Calculated properties

crystal	functional	r(Bi-Cl), leaving ligand, reactant geometry [Å]	sum of Wiberg-Mayer bond orders to the leaving ligand	relaxed force constant (1/compliance constant) of the scissile bond [N/m]	QTAIM charge of the leaving ligand in the reactant [e]	vertical electronic dissociation energy (unrelaxed fragments) [kJ/mol]
gas-phase reaction BiCl3 → BiCl2 + Cl	PBE0-D3(BJ)	2.423	0.85	201	-0.52	326